HfSeTe, Sb_{Se} in a sheet, 8.33% Sb by DFT-PBEsol -> vertical distance between the top and bottom atoms 3.716 angstrom, ⟨d_NN⟩ (dopant site, 3-fold coordination) 2.816 angstrom, ΔA_atom/A_atom 0.126 %
CsCl-type caesium hydride, (1 1 0) face, 13.6 Å film by HSEsol -> ionization potential 3.47 eV
SrF2 [Pnma], (010) surface, 3.8 Å film by DFT-PBE -> ionization potential 8.39 eV [lab value: SrF2 (Fm-3m): ionisation energy 10.96 eV (printed as work function, Fermi energy plus half the gap)]
cobaltous chloride [No. 164], free-standing 2D crystal, 3 layers by rev-vdW-DF2 -> conduction band minimum below the vacuum level 6.29 eV